Calculated properties

In2PSb [No. 160] by PET-MAD-S 1.6+D3(BJ) (machine-learned potential) → lowest zone-center optical phonon frequency (negative if imaginary) 28.80 cm⁻¹
HgSeTe2Zn2 [No. 119] by Stillinger-Weber (force field) → lowest zone-center optical phonon frequency (negative if imaginary) 58.97 cm⁻¹
rock salt PbSe [No. 225], -0.8% equibiaxial strain in (001) by PET-OMat-S (machine-learned potential) → lowest zone-center optical phonon frequency (negative if imaginary) 25.41 cm⁻¹
N2NbTa [No. 187] by MACE-MPA-0 (machine-learned potential) → lowest zone-center optical phonon frequency (negative if imaginary) 161.8 cm⁻¹